Calculated properties

Calculations on HfTa<sub>3</sub>C<sub>4</sub> (space group Pm-3m, #221) with r2SCAN yield a crystallographic density D<sub>x</sub> of 14.03 g/cm³, an average nearest-neighbor distance ⟨d<sub>NN</sub>⟩ of 2.250 Å, a lattice constant a of 4.499 Å and an average distance from the Ta site to its 6 nearest neighbors of 2.250 Å.
With r2SCAN, we obtain for Ta8Pd (space group I4/mmm) an elastic modulus C<sub>33</sub> of 291.7 GPa, an elastic modulus C<sub>44</sub> of 81.09 GPa, a polycrystalline Poisson's ratio ν (Hill average) of 0.335, a longitudinal wave speed c<sub>L</sub> in a polycrystal of 4.366 km s⁻¹, a v<sub>t</sub> (polycrystal) of 2.177 km s⁻¹ and a Debye characteristic temperature from elastic data of 279.4 K.
With PET-OMAD-S+D3(BJ) (machine-learned potential), we obtain for BiSbSTe<sub>2</sub> (space group Cm, #8) (remark: without LO-TO splitting) a highest phonon wavenumber at q = 0 (without LO–TO splitting) of 222 cm^-1.
With r2SCAN, we obtain for ThTlInF6 (space group P-6) an average high-frequency dielectric constant of 3.337 and a long-wavelength index of refraction (isotropic average) of 1.827.
Calculations on CaTaNO2 (space group I4/mcm) with mBEEF yield a calculated band gap E<sub>g</sub> of 1.34 eV. Experiment gives CaTaNO2 (perovskite, Pnma) an optical gap of 2.4 eV (powder, 298 K, diffuse reflectance onset).
With PBEsol, we obtain for Ba<sub>2</sub>Ca<sub>3</sub>Ge (space group R-3m, #166) (remark: doubtful: the average over energy may be far from the value at the Fermi level itself, and can even change the other way) a DOS near E<sub>F</sub> (about ±0.2 eV) of 1.018 states/eV per atom.
Calculations on CaTi<sub>2</sub>Ir<sub>3</sub> (space group P4/mmm, #123) with vdW-DF yield a DOS near E<sub>F</sub> (about ±0.4 eV) of 0.631 states/eV per atom.
With LDA, we obtain for W<sub>2</sub>Ti (space group Cmmm, #65) a DOS near E<sub>F</sub> (about ±0.2 eV) of 1.110 states/eV per atom.
Calculations on Y<sub>3</sub>Rh<sub>2</sub>In (space group P4/mmm, #123) with PBEsol (remark: without LO-TO splitting) yield a highest phonon wavenumber at q = 0 (without LO–TO splitting) of 194 cm^-1.
With BEEF-vdW, we obtain for YAuSSe (space group Cmm2, #35) a ΔE<sub>f</sub> of -1.21 eV/atom.
Calculations on Si<sub>4</sub>GeC<sub>3</sub> (space group P-43m, #215) (under biaxial strain of -0.8% in the (001) plane) with PBEsol+D3(BJ)+SOC yield a calculated band gap E<sub>g</sub> of 0.00 eV.
Calculations on Y<sub>3</sub>LuO<sub>8</sub> (space group Cm, #8) with PBEsol (remark: doubtful) yield a hole effective mass m<sub>h</sub>* harmonically averaged over directions of 2.124 m_e.
With v2-sregTM, we obtain for Rb<sub>2</sub>YBiTe<sub>4</sub> (space group P2/m, #10) (remark: doubtful) a hole effective mass m<sub>h</sub>* harmonically averaged over directions of 0.635 m_e.
With PBEsol, we obtain for Y4RuZn3 (space group P4/mmm) (remark: without LO-TO splitting) a highest phonon wavenumber at q = 0 (without LO–TO splitting) of 193 cm^-1.
With PBEsol, we obtain for LuO<sub>3</sub> (space group Cmcm, #63) (under biaxial strain of +1% in the (001) plane) a volume per atom of 11.2 Å^3/atom.
With MACE-MPA-0 (machine-learned potential), we obtain for ordered Si<sub>0.5</sub>Ge<sub>0.5</sub>O<sub>2</sub> (space group P1, #1) a volume per atom of 16.4 Å^3/atom.